crystal, symmetry, method, cell volume per atom [Å³ per atom]
Pd7Cu3, "C2/m, No. 12", DFT (r2SCAN), 14.0
MgFeGa4, Pmma, DFT (r2SCAN), 16.0